Simulation summary

| Crystal | Symmetry | Case | Theory | Result |
|---|---|---|---|---|
| rhombohedral GaB4As3Sb2 | R3m | - | rMGGAC | density of states N(E) averaged over approximately EF ± 0.2 eV 0.148 states/eV per atom |
| rhombohedral zinc hexafluorozirconate | R-3 | uniaxial strain ∥ [0001]: -0.8% | HSE06 | calculated bandgap energy 8.76 eV |